DFT results

Sn2Al3IrScY2 (Amm2, No. 38); SevenNet-0 (machine-learned potential); bulk modulus B_0 69 GPa
NiMgC2O6 (R-3, No. 148); PBEsol; bulk modulus B_0 128 GPa
In3AuCa (I4mm, No. 107); HSE06; bulk modulus B_0 55 GPa
CaAu2 (P6/mmm); r2SCAN; bulk modulus B_0 68 GPa